First-principles data

Within r²SCAN molecular dynamics, one impact of a neutral 25 eV Ar atom on rearranged form of amorphous SiO2 with F (incident at 90° to the surface plane, undeflected path 0.56 Å from F and 0.92 Å from Si, respectively 1.4 and 2.3 Å beneath the highest host atom, depth positive below that atom, target temperature 0 K) (remark: the total energy wasn't well conserved; one trajectory, not a mean; a learned potential made the glass) is found to have a kinetic energy of the slab (at 1.2 fs) of 0.00 eV, a kinetic energy of the slab (at 7.1 fs) of 0.00 eV, a kinetic energy of the slab (at 13.1 fs) of 0.07 eV, a kinetic energy of the slab (at 19.8 fs) of 3.80 eV, a kinetic energy of the slab (at 30.8 fs) of 15.47 eV and a kinetic energy of the slab (at 48 fs) of 13.11 eV. Within r²SCAN molecular dynamics, one impact of a neutral 6.8 eV Xe atom on bare Pt(111) slab (approach at 45° from perpendicular, extrapolated incoming path passing two first-layer Pt atoms at 1.30 and 0.93 Å, target temperature 0 K, depth increasing inward from the highest host atom) (remark: one trajectory, not a mean) is found to have a kinetic energy of the slab (at 128.1 fs) of 0.88 eV, a kinetic energy of the slab (at 134.1 fs) of 1.31 eV, a kinetic energy of the slab (at 193.7 fs) of 1.41 eV, a kinetic energy of the slab (at 250 fs) of 1.04 eV, a kinetic energy of the slab (at 305.7 fs) of 1.14 eV and a kinetic energy of the slab (at 361.9 fs) of 1.68 eV. One impact of a neutral 56 eV Ar atom on (0001)-oriented graphite (incidence along the surface normal, impact parameters of 0.70 Å and 0.72 Å with respect to two first-layer C atoms, surface temperature 0 K, depth counted downward from the top host atom) was studied in r²SCAN molecular dynamics (remark: the total energy wasn't well conserved; one trajectory, not a mean), where its kinetic energy of the slab (at 0.8 fs) equals 0.00 eV, its kinetic energy of the slab (at 4.7 fs) equals 0.00 eV, its kinetic energy of the slab (at 8.7 fs) equals 0.05 eV, its kinetic energy of the slab (at 13 fs) equals 1.21 eV, its kinetic energy of the slab (at 17 fs) equals 7.95 eV and its kinetic energy of the slab (at 18.2 fs) equals 11.63 eV. Within r²SCAN molecular dynamics, one impact of a neutral 15 eV Ar atom on fluorinated monoclinic HfO2(-111), with 18.3 F per nm² (incident along the normal, aimed at a point 0.1 Å from the highest Hf atom, on a line that passes 0.54 Å from F 1.8 Å above the top and 0.10 Å from Hf at the top, slab at 0 K, depths below the host's highest atom, negative above it) (remark: the total energy wasn't well conserved; one trajectory, not a mean) is found to have a kinetic energy of the slab (at 64.2 fs) of 6.39 eV, a kinetic energy of the slab (at 92.9 fs) of 5.80 eV, a kinetic energy of the slab (at 119.9 fs) of 5.14 eV, a kinetic energy of the slab (at 140.9 fs) of 4.26 eV, a kinetic energy of the slab (at 182.9 fs) of 4.71 eV and a kinetic energy of the slab (at 203.9 fs) of 5.17 eV. One impact of a neutral 35 eV Ar atom on bare Cu(111) slab (launched straight down at a 0 K slab, toward a spot 0.1 Å from the highest Cu atom, on a line 0.10 Å from a top Cu and 1.36 Å from another Cu 2.1 Å below the top, depths counted down from the highest host atom, negative values lying above it) was studied in r²SCAN molecular dynamics (remark: one trajectory, not a mean), where its kinetic energy of the slab (at 1 fs) equals 0.00 eV, its kinetic energy of the slab (at 6 fs) equals 0.00 eV, its kinetic energy of the slab (at 11 fs) equals 0.00 eV, its kinetic energy of the slab (at 16 fs) equals 0.00 eV, its kinetic energy of the slab (at 21.4 fs) equals 1.04 eV and its kinetic energy of the slab (at 23.9 fs) equals 7.48 eV. One impact of a neutral 8 eV He atom on bare W(100) slab (incidence along the surface normal, impact parameters of 1.87 Å and 1.94 Å with respect to two first-layer W atoms, surface temperature 0 K, depth counted downward from the top host atom) was studied in r²SCAN molecular dynamics (remark: one trajectory, not a mean), where its kinetic energy of the slab (at 22.8 fs) equals 0.29 eV, its kinetic energy of the slab (at 27.9 fs) equals 0.49 eV, its kinetic energy of the slab (at 32.1 fs) equals 0.52 eV, its kinetic energy of the slab (at 35.8 fs) equals 0.50 eV, its kinetic energy of the slab (at 42.8 fs) equals 0.40 eV and its kinetic energy of the slab (at 46.3 fs) equals 0.35 eV. One impact of a neutral 25 eV He atom on single-layer MoS2 (incident along the normal, aimed at a point 0.1 Å from the highest Mo atom, on a line that passes 1.77 Å from S at the top and 1.80 Å from S at the top, slab at 0 K, depths below the host's highest atom, negative above it) was studied in r²SCAN molecular dynamics (remark: one trajectory, not a mean), where its kinetic energy of the slab (at 0.4 fs) equals 0.00 eV, its kinetic energy of the slab (at 2.3 fs) equals 0.00 eV, its kinetic energy of the slab (at 4.2 fs) equals 0.00 eV, its kinetic energy of the slab (at 6.1 fs) equals 0.02 eV, its kinetic energy of the slab (at 8.3 fs) equals 0.10 eV and its kinetic energy of the slab (at 10.2 fs) equals 0.78 eV. One impact of a neutral 5 eV H atom on bare Mo(110) (incident along the normal, on a line that passes 0.87 Å from Mo at the top and 0.84 Å from Mo 2.1 Å below the top, slab at 0 K, depths below the host's highest atom, negative above it) was studied in r²SCAN molecular dynamics (remark: the total energy wasn't well conserved; one trajectory, not a mean; leaves out the loss to the electrons, which may be larger), where its kinetic energy of the slab (at 9.5 fs) equals 0.09 eV, its kinetic energy of the slab (at 11.5 fs) equals 0.13 eV, its kinetic energy of the slab (at 17.2 fs) equals 0.27 eV, its kinetic energy of the slab (at 22.3 fs) equals 0.26 eV, its kinetic energy of the slab (at 28 fs) equals 0.24 eV and its kinetic energy of the slab (at 34.1 fs) equals 0.21 eV. Within r²SCAN molecular dynamics, one impact of a neutral 50 eV Ar atom on Si(100)-2×1 fully covered by Cl-Si-Si-Cl dimers (incident along the normal, on a line that passes 0.51 Å from Cl 1.9 Å above the top and 0.27 Å from Si at the top, slab at 0 K, depths below the host's highest atom, negative above it) (remark: one trajectory, not a mean) is found to have a kinetic energy of the slab (at 37.6 fs) of 36.86 eV, a kinetic energy of the slab (at 62.5 fs) of 32.48 eV, a kinetic energy of the slab (at 142.2 fs) of 11.70 eV, a kinetic energy of the slab (at 208.2 fs) of 12.75 eV, a kinetic energy of the slab (at 250.2 fs) of 14.94 eV and a kinetic energy of the slab (at 292 fs) of 15.39 eV. Within r²SCAN molecular dynamics, one impact of a neutral 5 eV F atom on bare Ru(0001) slab (launched straight down at a 0 K slab, toward a spot 0.1 Å from the highest Ru atom, on a line 0.10 Å from a top Ru and 1.48 Å from another Ru 2.0 Å below the top, depths counted down from the highest host atom, negative values lying above it) (remark: the total energy wasn't well conserved; one trajectory, not a mean) is found to have a kinetic energy of the slab (at 82.4 fs) of 1.45 eV. One impact of a neutral 25 eV Ar atom on rearranged form of amorphous Si3N4 with NH2 and NH (incident along the normal, on a line that passes 1.32 Å from N 3.1 Å below the top and 1.86 Å from N 2.8 Å below the top, slab at 0 K, depths below the host's highest atom, negative above it) was studied in r²SCAN molecular dynamics (remark: one trajectory, not a mean; a learned potential made the glass), where its kinetic energy of the slab (at 35.3 fs) equals 6.09 eV, its kinetic energy of the slab (at 53.1 fs) equals 9.29 eV, its kinetic energy of the slab (at 82.7 fs) equals 9.46 eV, its kinetic energy of the slab (at 112.5 fs) equals 7.49 eV, its kinetic energy of the slab (at 143.8 fs) equals 7.91 eV and its kinetic energy of the slab (at 175 fs) equals 7.06 eV. Within r²SCAN molecular dynamics, one impact of a neutral 25 eV Ar atom on adsorbate-free Si0.5Ge0.5(100) with p(2×2) dimer buckling (incident along the normal, aimed at a point 0.1 Å from the middle of the widest gap between the top atoms, on a line that passes 0.51 Å from Ge 2.9 Å below the top and 1.52 Å from Ge 4.3 Å below the top, slab at 0 K, depths below the host's highest atom, negative above it) (remark: one trajectory, not a mean) is found to have a kinetic energy of the slab (at 39.6 fs) of 4.36 eV, a kinetic energy of the slab (at 43.7 fs) of 8.19 eV, a kinetic energy of the slab (at 66.9 fs) of 9.79 eV, a kinetic energy of the slab (at 107.3 fs) of 7.75 eV, a kinetic energy of the slab (at 142.5 fs) of 3.75 eV and a kinetic energy of the slab (at 165.4 fs) of 3.89 eV.